Compound, System, Method, Electron affinity (EA) [eV]
SiF4, sheet, r2SCAN+SOC, 2.90
GaTe, "sheet, on the lattice of GaSe", LDA, 3.71